Calculated properties

- tetragonal SrNi₂Ge₂ (101) (I4/mmm), film 3.8 angstroms in thickness: GGA-PBEsol density of states within about 0.2 eV of the Fermi energy 0.373 states/eV per atom
- monoclinic MgTiO₃ (magnesium titanate) (C2/m), (001) face, film 12.7 angstroms in thickness: r²SCAN specific surface energy 0.71 J m⁻²
- trigonal CdZn₃O₄ (112̄0) (P3m1), film 4.9 angstroms in thickness: PBE+D3(BJ) (remark: doubtful: it includes the strain energy of another functional's geometry) specific surface energy 1.07 J m⁻²
- Ag3Pt (Pm-3m): GGA-PBEsol mass density 13.37 g cm⁻³, nearest-neighbor distance averaged over all atoms 2.835 Å, cell parameter a 4.009 Å, average distance d_avg from Pt to the 12 nearest atoms 2.835 Å, average distance d_avg from Ag to the 12 nearest atoms 2.835 Å
- cubic Y₃InN₄ (Pm3̄m): r²SCAN V/N 14.3 Å3/atom
- 2H-molybdenum diselenide, Bi substituting for Mo, biaxial ε∥ = +3% on (0001), doping level 1/8: PBE+D3(BJ) ΔE_sub 4.58 eV
- trigonal Bi₆TeSe₅ (P3m1), S substituting for Se (site 4 of 5), 1 of 15 replaced: GGA-PBE computed HOMO-LUMO gap 0.000 eV
- rhombohedral Cs₂Rb₂Au₇Sn₂ (R3m): PET-OMat-S (machine-learned potential) bulk modulus K 32 GPa
- trigonal Cu₄Cl₃Br (P3m1), S substituting for Cl (site 3 of 3), 1 of 12 replaced: GGA-PBEsol cell parameter a 3.761 Å, c-axis length 12.55 Å, ⟨d⟩ from the doped site to its 4 NNs 2.155 Å, change in average atomic volume -0.139 %
- monoclinic CaBAs (C2/m): r²SCAN ΔEf 0.15 eV atom⁻¹
- CsCl-type IrGa (Pm-3m), (110) surface, 4.3 Å film: PET-OMat-S (machine-learned potential) specific surface energy 1.41 J m⁻²
- rhombohedral Zn₅S₂Se₂Te (112̄0) (R3m), film 8.1 angstroms in thickness: MACE-MPA-0 (machine-learned potential) specific surface energy 0.24 J m⁻²